1. Pb2PdCl6 in P2_1/c: HSE06+D3 ΔEf -1.1 eV atom⁻¹
2. Eu2Ta2O7Cl2 in C2/m: r2SCAN ΔEf -3.0 eV atom⁻¹
3. CsAuTe in Pmma: r2SCAN+rVV10 modulus of rigidity (G) 7.4 GPa, E-modulus 19.4 GPa
4. Co(OH)F in Pmn21: r2SCAN+rVV10 mean atomic volume 9 Å³/atom
5. Y3Cu3O7 in Cm: r2SCAN volumetric mass density 5.09 g/cm³, energy above the convex hull of competing phases 67 meV/atom, cohesive energy Ec 5.84 eV atom⁻¹
6. BaAl2Se4 in P4/nbm: a fit to the RPA's screening (on r2SCAN's bands) inverse screening length μ 1.19 Å⁻¹
7. NiVF8 in Pc, element: Li: the filling of voids (a learned potential's choice of filling) inserted Li per f.u. 1
8. Na5CoO4 in Pmmn: PBE volumetric mass density 2.72 g/cm³, energy above the convex hull of competing phases 27 meV/atom, cohesive energy Ec 3.53 eV atom⁻¹, electronic DOS g(EF) 0.85 per eV per atom